Calculated properties

Calculations on Ge-H bond cleavage in Ge(SiH3)(OH)2-H (SiGe cluster model) by aqueous OH⁻ (3 further explicit waters, etchant at 1 mol/L, associative path) with PBE0-D3(BJ)/SMD//B3LYP-D4 (remark: this method missed its lab check; the change with temperature is unreliable; ωB97M-V's barriers for Ge and SiGe are far above those from measured etch rates) yield a log10 k (Eyring, per bond, k in s⁻¹, 80 °C, 1 M etchant) of -1.2.
Calculations on strained SiO2 etching by OH⁻(aq) (ring cluster Si(OH)2O(SiH2O)2, Si-O bond broken at Si(OH)2-O) (3 further explicit waters, etchant at 1 mol/L, associative path) with LC-ωPBE-D3(BJ)/SMD//B3LYP-D4 (remark: this method missed its lab check; the change with temperature is unreliable) yield a log10 k (Eyring, per bond, k in s⁻¹, 80 °C, 1 M etchant) of 4.4.
With DLPNO-CCSD(T)/CBS//B3LYP-D4 plus ωB97M-V/SMD solvation, we obtain for the aqueous cleavage of the Si-N bond of Si(OH)3-NH2 (a cluster model of silicon nitride) by water (helped by NH4⁺) (3 further explicit waters, etchant at 1 mol/L, associative path) (remark: this method missed its lab check; the change with temperature is unreliable; ωB97M-V's Si-N barriers are far below those from measured etch rates) a log10 k (Eyring, per bond, k in s⁻¹, 80 °C, 1 M etchant) of 4.6.
Calculations on the ethylenediamine-assisted reaction Si(OH)2F-OSiH3 + H2O (aq, Si-O cleavage, SiO2 cluster model) (3 further explicit waters, etchant at 1 mol/L, associative path) with ωB97M-V/C-PCM//B3LYP-D4 (remark: this method missed its lab check; the change with temperature is unreliable) yield a log10 k (Eyring, per bond, k in s⁻¹, 80 °C, 1 M etchant) of 5.8.
Calculations on F⁻ attack on a GeHF2-SiH3 cluster representing SiGe with Ge–Si bond rupture in aqueous medium (3 further explicit waters, etchant at 1 mol/L, associative path) with DLPNO-CCSD(T)/CBS//B3LYP-D4 plus ωB97M-V/SMD solvation (remark: this method missed its lab check; the change with temperature is unreliable; B3LYP-D4 and ωB97M-V disagree, so the saddle may be misplaced; ωB97M-V's barriers for Ge and SiGe are far above those from measured etch rates) yield a log10 k (Eyring, per bond, k in s⁻¹, 80 °C, 1 M etchant) of -13.6.
With r2SCAN-D4/SMD//B3LYP-D4, we obtain for the aqueous cleavage of the Si-N bond of Si(SiH3)(NH2)2-NHSiH3 (a cluster model of silicon-rich nitride) by HF (3 further explicit waters, etchant at 1 mol/L, associative path) (remark: this method missed its lab check; the change with temperature is unreliable; probably overstates the barrier, as another protonated group would leave first; ωB97M-V's Si-N barriers are far below those from measured etch rates) a log10 k (Eyring, per bond, k in s⁻¹, 80 °C, 1 M etchant) of 3.0.
With r2SCAN-D4/SMD//B3LYP-D4, we obtain for the breaking of the Si-O bond in a cluster model of SiO2, Si(OSiH3)3-OH, on reaction with H3PO4 in the aqueous phase (3 further explicit waters, etchant at 1 mol/L, associative path) (remark: this method missed its lab check; the change with temperature is unreliable) a log10 k (Eyring, per bond, k in s⁻¹, 80 °C, 1 M etchant) of 2.0 and a log10 k (Eyring, per bond, k in s⁻¹, 160 °C, 1 M etchant) of 1.8.
With DLPNO-CCSD(T)/CBS//B3LYP-D4 plus ωB97M-V/SMD solvation, we obtain for HF2⁻-induced Si–C bond scission in Si(OH)2F–CH3 (low-k OSG cluster model) in aqueous solution (3 further explicit waters, etchant at 1 mol/L, direct path with no adduct) (remark: this method missed its lab check; the change with temperature is unreliable) a log10 k (Eyring, per bond, k in s⁻¹, 80 °C, 1 M etchant) of -10.8.
With r2SCAN-D4/SMD//B3LYP-D4, we obtain for the Ge–Si bond-breaking step for Ge(OSiH3)3-SiH3 + HF2⁻ in aqueous solution (cluster model of the SiGe underlying the native oxide) (3 further explicit waters, etchant at 1 mol/L, associative path) (remark: this method missed its lab check; the change with temperature is unreliable; B3LYP-D4 and ωB97M-V disagree, so the saddle may be misplaced; ωB97M-V's barriers for Ge and SiGe are far above those from measured etch rates) a log10 k (Eyring, per bond, k in s⁻¹, 80 °C, 1 M etchant) of -10.1.
With ωB97M-V/C-PCM//B3LYP-D4, we obtain for H3PO4-mediated Si–O bond hydrolysis in Si(OSiH3)2Cl–OSiH3 (SiO2 cluster model) in water (3 further explicit waters, etchant at 1 mol/L, associative path) (remark: this method missed its lab check; the change with temperature is unreliable) a log10 k (Eyring, per bond, k in s⁻¹, 80 °C, 1 M etchant) of -2.6 and a log10 k (Eyring, per bond, k in s⁻¹, 160 °C, 1 M etchant) of -1.9.
Calculations on In-O bond breaking by HF(aq) plus H3O⁺(aq) in In2O3 modeled as an In(OH)F(H2O)-OIn(OH)2(H2O) cluster (3 further explicit waters, etchant at 1 mol/L, its parts already together, a path on which the metal first binds the new group) with LC-ωPBE-D3(BJ)/SMD//B3LYP-D4 (remark: this method missed its lab check; the change with temperature is unreliable; the metal has fewer neighbors than in many solids, so may react far more easily than its film; the metal may hold too few waters; ωB97M-V's barriers on metals are below measured ones; forms with a further bridge, which can be much lower, were left out) yield a log10 of the Eyring rate constant per bond (s⁻¹) at 80 °C and 1 M preassociated etchant of 6.1.
Calculations on Si–Si bond breaking by HF attack on Si(OH)F2-SiH3 in water (cluster model for Si) (3 further explicit waters, etchant at 1 mol/L, associative path) with r2SCAN-D4/SMD//B3LYP-D4 (remark: this method missed its lab check; the change with temperature is unreliable) yield a log10 k (Eyring, per bond, k in s⁻¹, 80 °C, 1 M etchant) of -1.5.